Task: estimate the PBEsol result for a neutral C-on-Si antisite (site 2 of 2) in WSiC2 (space group P3m1) (32-atom cell).
Answer: density of states within about 0.4 eV of the Fermi level 0.354 states/eV per atom

Task: estimate the PBEsol result for Sn_Sb (next to 1 Al and 3 Ga) in trigonal Al2GaSb3 (space group No. 156) (site fraction 1/12).
Answer: substitution energy 0.71 eV